{"compound": "platinum dialuminide", "space_group": "No. 225", "system": "unsupported nanowire of diameter 0.56 nm with its axis along [110], made, wire stoichiometry Al4Pt2, 6 atoms in the 1D unit cell", "method": "r²SCAN", "remark": "this method missed its lab check on elements' work functions; partly reconstructed from the ideal cut", "work function [eV]": 4.26}
{"compound": "wurtzite gallium(III) nitride", "space_group": "No. 186", "system": "Mn-In pair (Mn_Ga–In_Ga), charge -1, spin 5/2, about Cs symmetry, nucleus: Mn with 4 N at 2.06 to 2.07 Å, part of the defect and with the most spin", "method": "HSE", "net spin on the atom (in its Voronoi cell) [electrons]": 4.557, "net s spin on the atom (in its PAW sphere) [electrons]": 0.028, "net p spin on the atom (in its PAW sphere) [electrons]": 0.073, "net d spin on the atom (in its PAW sphere) [electrons]": 4.293}